First-principles data

Calculations on an O atom (of a hydroxyl; neighbours Ga at 2.11 Å (which has 5 O), Zn at 2.11 Å (6 O), In at 2.19 Å (5 O); H at 0.969 Å; 0.97 Å from the defect) at interstitial H (charge +1; as a hydroxyl; nearest metals Ga at 2.6 Å, In at 2.6 Å, Zn at 2.6 Å, Zn at 2.9 Å and Ga at 3.2 Å) in amorphous form of InGaZnO4 with r2SCAN (remark: such values missed their lab check; a learned potential made the glass; includes a lasting rearrangement of the glass) yield a ¹⁷O quadrupole coupling C_Q (eQV_zz/h) of -5.74 MHz and an asymmetry ηQ of the quadrupole coupling tensor of 0.51.